Calculated properties

Task: estimate the DFT (r2SCAN) result for RuGdSr2O6 in I4/m.
Answer: magnetic moment per atom 0.00 μB per atom

Q: What does DFT (r2SCAN) give for Fe3Cu4Cs4S8 in I222?
A: The magnetic moment per atom is 0.21 μB per atom.

Task: estimate the r²SCAN+rVV10 result for Pd2LuNaF8 in I422.
Answer: magnetic moment per atom 0.00 μB per atom

Task: estimate the r²SCAN+U result for NiTeO4 in P-421m.
Answer: magnetic moment per atom 0.00 μB per atom

Q: What does DFT (r2SCAN) give for Al2Ga3As5 in Imm2?
A: The magnetic moment per atom is 0.00 μB per atom.

Q: What does DFT-PBE give for CoYBN in P4/nmm?
A: The magnetic moment per atom is 0.00 μB per atom.

Q: What does DFT (r2SCAN) give for Th2PbO4F2 in P-3m1?
A: The magnetic moment per atom is 0.00 μB per atom.

Task: estimate the r²SCAN+U+rVV10 result for Li5V2Mo3O10 in C2/m (remark: the magnetic order is undecided).
Answer: magnetic moment per atom 0.05 μB per atom